Calculated properties

formula; symmetry; theory; result
UFe2P2; No. 139; r2SCAN; centre of gravity of the occupied P 3p states with respect to the Fermi energy -5.06 eV
Mg3InTe4; No. 121; r2SCAN+rVV10; centre of gravity of the occupied Te 5p states with respect to the Fermi energy -3.52 eV
Cs3Pb2Cl9; No. 164; r2SCAN+rVV10; centre of gravity of the occupied Cl 3p states with respect to the Fermi energy -2.54 eV
Cs3In2I5Br2; No. 139; r2SCAN+rVV10; "centre of gravity of the occupied I 5p states with respect to the Fermi energy -3.00 eV; occupation n_4p per Br atom 5.6; centre of gravity of the occupied Br 4p states with respect to the Fermi energy -3.11 eV"
Zr5C3As2; R-3m; r2SCAN; centre of gravity of the occupied As 4p states with respect to the Fermi energy -2.94 eV
Cu5Ge2Se7; C2; r2SCAN; centre of gravity of the occupied Se 4p states with respect to the Fermi energy -3.74 eV
Y4Sb2PS; P2/m; r2SCAN+rVV10; "centre of gravity of the occupied P 3p states with respect to the Fermi energy -3.26 eV; occupation n_3p per S atom 4.7; centre of gravity of the occupied S 3p states with respect to the Fermi energy -5.08 eV"
LaB2C2; I4/mcm; r2SCAN; centre of gravity of the occupied C 2p states with respect to the Fermi energy -5.01 eV
Pb6Sb2AsI3; No. 12; r2SCAN+rVV10; "centre of gravity of the occupied Sb 5p states with respect to the Fermi energy -2.69 eV; occupation n_4s per As atom 1.6; centre of gravity of the occupied As 4s states with respect to the Fermi energy -11.09 eV; occupation n_4p per As atom 3.7; centre of gravity of the occupied As 4p states with respect to the Fermi energy -3.02 eV; occupation n_5p per I atom 5.2"
La4P2Te; R-3m; r2SCAN+rVV10; "centre of gravity of the occupied Te 5s states with respect to the Fermi energy -11.75 eV; occupation n_5p per Te atom 4.4; centre of gravity of the occupied Te 5p states with respect to the Fermi energy -3.44 eV"
La2PbSe; I41/amd; r2SCAN+rVV10; "centre of gravity of the occupied Pb 6p states with respect to the Fermi energy -1.12 eV; occupation n_4p per Se atom 4.6; centre of gravity of the occupied Se 4p states with respect to the Fermi energy -3.67 eV"
Ba2GeBiAs; P21/m; r2SCAN+rVV10; "centre of gravity of the occupied Bi 6s states with respect to the Fermi energy -10.70 eV; occupation n_6p per Bi atom 4.0; centre of gravity of the occupied Bi 6p states with respect to the Fermi energy -2.02 eV; occupation n_4s per As atom 1.7; centre of gravity of the occupied As 4s states with respect to the Fermi energy -10.09 eV; occupation n_4p per As atom 4.5"
Cu3SbS4; No. 215; r2SCAN; centre of gravity of the occupied S 3p states with respect to the Fermi energy -4.30 eV
ZrVTe4; No. 10; r2SCAN+rVV10; centre of gravity of the occupied Te 5p states with respect to the Fermi energy -2.56 eV
Ba2GaBiAs; No. 11; r2SCAN+rVV10; centre of gravity of the occupied As 4p states with respect to the Fermi energy -2.11 eV
Hg3Tl4S2; No. 12; r2SCAN+rVV10; centre of gravity of the occupied S 3p states with respect to the Fermi energy -2.65 eV